Simulation summary

Crystal	Symmetry	Method	Density of states at the Fermi level [per eV per atom]
rhombohedral BLaPd<sub>6</sub>	R-3m	DFT-r2SCAN	0.34
monoclinic AlYZn	C2/m	DFT-r2SCAN	0.45
hexagonal Al<sub>3</sub>IrZr<sub>2</sub>	P6<sub>3</sub>/mmc	DFT-r2SCAN	0.53
BaCuAl2	R-3m	DFT-r2SCAN	0.47
TaPd9Sb2	P4/mmm	DFT-r2SCAN	0.68
triclinic Cu<sub>8</sub>SiZn<sub>3</sub>	P1	DFT-r2SCAN	0.26
orthorhombic Ca<sub>2</sub>P<sub>4</sub>Pd<sub>7</sub>	Pmn2<sub>1</sub>	DFT-r2SCAN	0.47
orthorhombic B<sub>3</sub>Mo<sub>2</sub>NiW	Cmcm	DFT-r2SCAN	0.33
monoclinic InS<sub>3</sub>Sc<sub>6</sub>	P2<sub>1</sub>/m	DFT-r2SCAN	0.57
rhombohedral Fe<sub>8</sub>HfTa<sub>3</sub>	R3m	DFT-r2SCAN	0.86
Sc4SnN2S	P-6m2	DFT-r2SCAN	0.34
Cs2AgInAt6	Fm-3m	r2SCAN+rVV10	0.16
monoclinic Ge<sub>2</sub>S<sub>3</sub>TeY<sub>6</sub>	C2/m	DFT-r2SCAN	0.28
Ho2Ti3Si4	P41212	DFT-r2SCAN	0.61
cubic BiInPt	F-43m	DFT-r2SCAN	0.34
monoclinic FeLaMgNiO<sub>6</sub>	Pc	r2SCAN+U	0.016